Calculated properties

crystal, symmetry, case, theory, surface energy [J/m²]
CuPt (110) surface, Pmc21, 4.5 Å slab, PBEsol, 1.79
Au3Pt (100) surface, I4/mmm, 10.3 Å slab, r²SCAN, 1.32
AgAs2 (001) surface, P21/c, 7.7 Å slab, r2SCAN+D3(BJ), 1.02
BeK4P2 (11-20) surface, R-3m, 11.0 Å slab, HSE06, 0.32